With HSE, we obtain for an O vacancy holding one H (charge 0; as H on metal; the missing O was bonded to 2 In and 1 Zn; nearest metals In at 1.8 Å, In at 1.9 Å, Zn at 2.2 Å, Zn at 2.5 Å and In at 3.5 Å) in amorphous InGaZnO4 of low density (5.24 g/cm³) (remark: not checked against measurements; a learned potential made the glass) an energy relative to the average of the two neighboring charge states (positive if this form is never stable) of 1.22 eV.
Calculations on an O vacancy (charge +1; the missing O was bonded to 3 Ga; nearest metals Ga at 1.6 Å, Ga at 1.9 Å, Ga at 2.7 Å, Zn at 3.2 Å and Zn at 3.2 Å) in amorphous Ga-Zn oxide (Ga:Zn = 1:1) with HSE (remark: not checked against measurements; a learned potential made the glass) yield an energy relative to the average of the two neighboring charge states (positive if this form is never stable) of 1.40 eV.
With HSE, we obtain for an O vacancy (charge +1; the missing O was bonded to 1 In and 2 Ga; nearest metals In at 1.9 Å, Ga at 1.9 Å, Ga at 2.3 Å, Ga at 3.1 Å and Ga at 3.7 Å) in amorphous In-Ga oxide (In:Ga = 1:2) (remark: not checked against measurements; a learned potential made the glass) an energy relative to the average of the two neighboring charge states (positive if this form is never stable) of 1.79 eV.
Calculations on an O vacancy (charge +1; the missing O was bonded to 1 Ga and 2 Zn; nearest metals Ga at 1.7 Å, Zn at 2.0 Å, Zn at 2.3 Å, Ga at 3.2 Å and Ga at 3.5 Å) in amorphous GaZnO_x (Ga/Zn = 1/2) with HSE (remark: not checked against measurements; a learned potential made the glass) yield an energy relative to the average of the two neighboring charge states (positive if this form is never stable) of 0.81 eV.
Calculations on an O vacancy (charge +1; the missing O was bonded to 2 In and 1 Zn; nearest metals In at 1.5 Å, In at 2.5 Å, Zn at 2.7 Å, Ga at 3.2 Å and In at 3.5 Å) in In-Ga-Zn oxide (amorphous, 3:1:1 metal atomic ratio) with HSE (remark: not checked against measurements; a learned potential made the glass) yield an energy relative to the average of the two neighboring charge states (positive if this form is never stable) of 0.80 eV.
With HSE, we obtain for an O vacancy (charge +1; the missing O was bonded to 3 Ga; nearest metals Ga at 1.8 Å, Ga at 1.9 Å, Ga at 2.1 Å, Zn at 2.7 Å and Ga at 3.6 Å) in amorphous In-Ga-Zn oxide (In:Ga:Zn = 1:2:1) (remark: not checked against measurements; a learned potential made the glass) an energy relative to the average of the two neighboring charge states (positive if this form is never stable) of 1.17 eV.
Calculations on an O vacancy (charge +1; the missing O was bonded to 3 In; nearest metals In at 1.7 Å, In at 2.2 Å, In at 2.3 Å, Ga at 3.1 Å and Zn at 3.4 Å) in In-Ga-Zn oxide (amorphous, 2:3:1 metal atomic ratio) with HSE (remark: not checked against measurements; a learned potential made the glass) yield an energy relative to the average of the two neighboring charge states (positive if this form is never stable) of 0.68 eV.
With HSE, we obtain for an O vacancy (charge +1; the missing O was bonded to 2 In and 2 Ga; nearest metals Ga at 1.8 Å, Ga at 1.9 Å, In at 2.6 Å, In at 2.9 Å and Ga at 3.4 Å) in amorphous InGaO_x (In/Ga = 2/1) (remark: not checked against measurements; a learned potential made the glass) an energy relative to the average of the two neighboring charge states (positive if this form is never stable) of 1.67 eV.